DFT results

TaTiC2 (P4/mmm), (110) surface, 4.4 Å film; r2SCAN (remark: doubtful: it includes the strain energy of another functional's geometry); surface energy: 1.9 J/m²
tetragonal WMoGeSi3(110) surface (P4mm), slab thickness = 4.6 Å; PW91 (remark: doubtful: it includes the strain energy of another functional's geometry); surface energy: 1.9 J/m²
SrGa4 (I4/mmm), (100) surface, 8.8 Å film; PBEsol; surface energy: 0.8 J/m²
TiO2(B) (C2/m), (100)-oriented surface, slab thickness = 11.8 Å; MACE-MPA-0 (machine-learned potential); surface energy: 0.7 J/m²; vs measured: TiO2 (rutile, P42/mnm): mean surface energy 2.2 J/m² (surface enthalpy)
tetragonal TiNbN2(001) surface (I4_1/amd), slab thickness = 4.3 Å; PBEsol; surface energy: 1.4 J/m²
trigonal HfTiN2(10-10) surface (P-3m1), slab thickness = 7.9 Å; RPBE (remark: doubtful: it includes the strain energy of another functional's geometry); surface energy: 1.6 J/m²
monoclinic WGeSi(100) surface (C2/m), slab thickness = 4.1 Å; PBE (remark: doubtful: it includes the strain energy of another functional's geometry); surface energy: 1.7 J/m²
AlTaO4 (Pbcn), (010) surface, 5.6 Å film; SevenNet-0+D3(BJ) (machine-learned potential); surface energy: 1.1 J/m²
hcp Y(11-20) surface (P6_3/mmc), slab thickness = 5.4 Å; PET-OMat-S (machine-learned potential); surface energy: 0.9 J/m²
hexagonal CsLuS2(11-20) surface (P6_3/mmc), slab thickness = 5.9 Å; PBEsol; surface energy: 0.7 J/m²
C3Si5 (R3m), (11-20) surface, 7.9 Å film; MACE-MPA-0 (machine-learned potential); surface energy: 1.3 J/m²
monoclinic InGaN2(010) surface (Cm), slab thickness = 6.7 Å; PET-OMAD-S (machine-learned potential); surface energy: 1.5 J/m²
trigonal InGa2SbAs2(11-20) surface (P3m1), slab thickness = 10.7 Å; PBE; surface energy: 0.4 J/m²
Mn2Fe3 (Fmmm), (010) surface, 7.8 Å film; MEAM (force field); surface energy: 2.0 J/m²
monoclinic Fe5Ni2(100) surface (C2/m), slab thickness = 12.2 Å; PBEsol; surface energy: 2.7 J/m²
TiPtSiGe (Pmn21), (100) surface, 7.3 Å film; WC (remark: doubtful: it includes the strain energy of another functional's geometry); surface energy: 1.7 J/m²
hexagonal La2O3 (P-3m1), (0001) surface, 18.1 Å film; MACE-MPA-0+D3(BJ) (machine-learned potential); surface energy: 1.0 J/m²
Mg3SSe2 (I-4m2), (100) surface, 4.1 Å film; PBE+D3(BJ) (remark: doubtful: it includes the strain energy of another functional's geometry); surface energy: 0.6 J/m²
tetragonal TaSiAs(100) surface (P4/nmm), slab thickness = 3.5 Å; PBE (remark: doubtful: it includes the strain energy of another functional's geometry); surface energy: 1.5 J/m²
orthorhombic In5NP3As(010) surface (Imm2), slab thickness = 4.1 Å; r2SCAN; surface energy: 0.6 J/m²
tetragonal PaSb2(100) surface (P4/nmm), slab thickness = 10.7 Å; MACE-MPA-0 (machine-learned potential); surface energy: 1.0 J/m²
anti-CdCl2-type Cs2O(11-20) surface (R-3m), slab thickness = 10.3 Å; r2SCAN; surface energy: 0.2 J/m²
tetragonal CuZr2(110) surface (I4/mmm), slab thickness = 6.8 Å; LDA (remark: doubtful: it includes the strain energy of another functional's geometry); surface energy: 2.0 J/m²
orthorhombic AlNbO4(010) surface (Cmmm), slab thickness = 9.7 Å; LDA; surface energy: 0.7 J/m²
α-CaH2(010) surface, slab thickness = 3.5 Å; RPBE (remark: doubtful: it includes the strain energy of another functional's geometry); surface energy: 0.4 J/m²
hexagonal WN(10-10) surface (P6_3mc), slab thickness = 5.0 Å; PBE (remark: doubtful: it includes the strain energy of another functional's geometry); surface energy: 1.0 J/m²
NbC (F-43m), (110) surface, 6.8 Å film; SevenNet-0 (machine-learned potential); surface energy: 1.9 J/m²; vs measured: NbC (Fm-3m): mean surface energy 2.35 J/m²
rhombohedral Al2CS(11-20) surface (R3m), slab thickness = 5.2 Å; PBE; surface energy: 1.3 J/m²
monoclinic Cd4SSeTe2(010) surface (Cm), slab thickness = 4.4 Å; PBEsol; surface energy: 0.2 J/m²
orthorhombic PdNiGe2(100) surface (Pmn2_1), slab thickness = 7.0 Å; PET-OMat-S (machine-learned potential); surface energy: 1.1 J/m²
trigonal LiGaS2(10-10) surface (P-3m1), slab thickness = 9.2 Å; PET-OMAD-S (machine-learned potential); surface energy: 0.5 J/m²
tetragonal IrCu(110) surface (P4/mmm), slab thickness = 11.3 Å; MACE-MPA-0 (machine-learned potential); surface energy: 1.9 J/m²